Within r2SCAN+rVV10 on rev-vdW-DF2 geometries, an ordered monolayer of the carboxylic acid C13H10O2 (R-COOH → RCOO* + ½ H2, R = biphenyl-4-yl) on clean NiAl(110) (3.46 molecules/nm², 2 per cell) (remark: not checked against measurements) is found to have a reaction energy per molecule (from the uncoated surface and the gas, negative if favourable) of -2.11 eV and a work function of the uncoated surface of 4.86 eV.
The etch step (*Si)3CH + I(g) → (*Si)3C• + HI(g) (I• taking H) on 4H-SiC(000-1):H (1 ML, one H per top C atom) (0.98 nm² slab cell) was studied in RPBE//r2SCAN+rVV10 (remark: r2SCAN+rVV10 missed its lab check on barriers; no saddle was found; on the hexagonally stacked one of this polytype's two terraces; semilocal DFT tends to lower or remove radicals' barriers; the gas has taken charge in one state, which semilocal DFT tends to put too low), where its activation barrier (from the adsorbed state) equals 1.43 eV.